First-principles data

Formula, Space group, Case, Functional, Result
zinc aluminum silicide ZnAl60Si15, I4, non-spin-polarized, r2SCAN, formation energy per atom 0.1 eV atom⁻¹
intermetallic Cu4Zn3Ga2, R-3m, -, r2SCAN+rVV10, elongation of the Wulff shape 1; Wulff shape flatness 1.043; dominant facet family's share of the equilibrium crystal shape (ECS) area 30 %; average surface energy γ_avg of the Wulff particle 1.45 J m-2; nanoparticle formation energy (size 5 nm) 0.052 eV atom⁻¹; sphericity of the Wulff shape 0.96